Calculated properties

We ran PBEsol on Co at the Pt position in orthorhombic IrPt (space group No. 59) (1 in every 16 substituted) and found that its substitutional energy is -0.11 eV. We ran PBE on K substituting for Ba in BaSrTiSnO6 (space group F-43m) (1 in 4) (remark: doubtful: it includes the strain energy of another functional's geometry) and found that its substitutional energy is 4.07 eV. When Sb at the Si position (site 1 of 2) in 4H-carborundum (1 in every 16 substituted) is calculated with LDA (remark: doubtful: it includes the strain energy of another functional's geometry), the substitutional energy is 5.16 eV. We ran PET-OMat-S (machine-learned potential) on Pb substituting for Al in AlB2 (space group P6/mmm) (1 in 18) and found that its substitutional energy is 5.07 eV. When Cl substituting for Se in Pb3S2Se (space group I4/mmm) (1 in 5) is calculated with r²SCAN, the substitutional energy is -0.14 eV. We ran MACE-MPA-0 (machine-learned potential) on Co at the Pd position in cubic Laves phase SrPd$_{2}$ (1 in every 16 substituted) and found that its substitutional energy is 1.31 eV. We ran SCAN on S at the N position in osbornite (titanium mononitride) (1 in every 16 substituted) (remark: doubtful: it includes the strain energy of another functional's geometry) and found that its substitutional energy is 3.16 eV. When O at the Br position in rhombohedral Sr$_{2}$BN$_{2}$Br (space group No. 166) (1 in every 4 substituted) is calculated with PBEsol, the substitutional energy is 2.08 eV.